Calculated properties

| Compound | Symmetry | System | Method | Remark | Result |
|---|---|---|---|---|---|
| SnSi5C6 | R3 | neutral V_Si defect (site 3 of 3), 24-atom cell | revPBE | doubtful: the moment doesn't fit the electron count, so bands are partly filled on this k-mesh | net spin moment of the cell 1.609 μB; largest spin moment on one atom 0.556 μB |
| Janus SnSSe | P3m1 | sheet, 4 layers | PBE+D3(BJ) | - | cleavage energy 0.37 J/m² |